According to GGA-PBE, Sc2GeSiO7 (space group Cm, no. 8) has a G_VRH of 59.64 GPa, an isotropic Young's modulus in the Voigt–Reuss–Hill (VRH) scheme of 157.2 GPa, a Poisson's ratio ν_H in the Hill approximation of 0.318, a longitudinal wave velocity of the polycrystalline aggregate of 7.761 km/s and a transverse sound velocity v_t of the polycrystalline aggregate of 4.011 km/s.
According to GGA-PBE, PbSi3C4 (space group P3m1) has a theoretical bandgap energy of 0.50 eV.
At the r²SCAN level, W7Mo (space group C2/m, no. 12) (+2.4% equibiaxial strain in (001)) shows a DOS within ~0.2 eV of E_F of 0.442 states/eV per atom and a mean biaxial stress (tension positive) of 12.07 GPa.
According to HSE, rhombohedral boron carbide (space group R-3m, no. 166) has a theoretical min. direct gap of 2.574 eV. Experimentally, it has a band gap of 2.1 eV (rhombohedral, 298 K, listed as direct).
At the GGA-PBE level, Tl4VSnF12 (space group P-3m1, no. 164) shows a net magnetic moment μ of 0.06 Bohr magnetons per atom.
At the EAM (force field) level, PtCuAl4 (space group P4/mmm, no. 123) shows a lowest q = 0 optical phonon frequency ν_opt (minus sign if imaginary) of -84.03 cm⁻¹.
According to DFT-LDA, CdHgSe2 (space group P3m1, no. 156) has a lowest q = 0 optical phonon frequency ν_opt (minus sign if imaginary) of 25.72 cm⁻¹.
At the revPBE level, Zn4SSe2Te (space group P3m1, no. 156) (+2.4% biaxial strain parallel to (0001), zero out-of-plane strain) shows a theoretical bandgap energy of 0.47 eV.
At the GGA-PBEsol level, Y2GaAl3N6 (space group Cm, no. 8) shows a mass density of 4.495 g/cc, an avg. NN distance r_NN of 1.953 Å, an a-axis length of 11.88 Å, a b-axis length of 3.330 Å, a unit-cell edge length c of 7.854 Å and a conventional unit-cell parameter β of 101.1 °.
According to PBE+U, Ni2S3O9 (space group P6_3/m, no. 176) has a net magnetic moment μ of 0.00 Bohr magnetons per atom.
According to WC, Ba2CeMoS6 (space group P4/mmm, no. 123) (remark: doubtful: it includes the strain energy of another functional's geometry) has a heat of formation of -1.45 eV per atom.
According to r²SCAN, MoNi2Al (space group Fm-3m, no. 225) has a volume per atom of 12.6 A^3/atom.
At the PBE+U level, Eu3Au4Sn4 (space group I-43m, no. 217) shows a highest spin moment of any atom of 6.760 μ_B.
According to r²SCAN, TiW5N6 (space group P-31m) has a volume per atom of 10.0 A^3/atom.
At the EAM (force field) level, Fe5Co4Pd (space group P4/mmm, no. 123) (+0.5% equibiaxial strain in (001)) (remark: doubtful: it relaxed to a cell whose proportions differ from the given one's by over 8%) shows an E(ε) − E(0) of 0.196 meV per atom and a mean biaxial stress (tension positive) of 0.560 GPa.
At the PET-OMat-S (machine-learned potential) level, Ga3AlAs3Sb (space group Cm, no. 8) (under uniaxial strain of +1.6% in the [001] direction) shows an E(ε) − E(0) of 1.791 meV per atom and a stress along the uniaxial loading direction (positive for tension) of 1.447 GPa.
According to rev-vdW-DF2, Nb2Ti2CN (space group Pm, no. 6) (remark: doubtful: it includes the strain energy of another functional's geometry) has a heat of formation of -0.97 eV per atom.
According to RPBE, LiSrTiH6 (space group F-43m) (-3% uniaxial strain along [111], other dimensions held) has a theoretical bandgap energy of 0.00 eV.
At the GGA-PBE level, NiAs-type BiRh shows a mass density of 11.98 g/cc, an avg. NN distance r_NN of 2.804 Å, an a-axis length of 4.178 Å, a unit-cell edge length c of 5.720 Å and a mean bond length between the Rh site and its 8 nearest neighbours of 2.818 Å. Measurements on it find a density of 12.5 g/cm³ (powder, 293 K, annealed at 250 C, immersion in CCl4) and a = 4.089, c = 5.664 Å (NiAs type, 293 K).
At the GGA-PBE level, Al4As3Sb (space group Pmm2, no. 25) shows an average electron effective mass of 0.16 m_0.
At the PET-OMat-S (machine-learned potential) level, Mn5B2Si (space group I4/mcm, no. 140) shows a volume per atom of 9.9 A^3/atom.
According to GGA-PBE, δ′-dititanium nitride (+2% biaxial strain parallel to (100), zero out-of-plane strain) has a DOS within ~0.2 eV of E_F of 0.411 states/eV per atom.
At the PET-OMat-S (machine-learned potential) level, KNiFeAs2 (space group I-4m2, no. 119) shows a heat of formation of -0.37 eV per atom.
According to AM05, Li6AsO5Cl (space group F-43m, no. 216) (+2.25% biaxial strain parallel to (001), zero out-of-plane strain) has a theoretical min. direct gap of 3.688 eV.